First-principles data

Task: estimate the PET-OMat-S (machine-learned potential) result for GeSi2N4 (space group Pm) (+1% biaxial strain in the (001) plane).
Answer: volume 11.4 Å³ per atom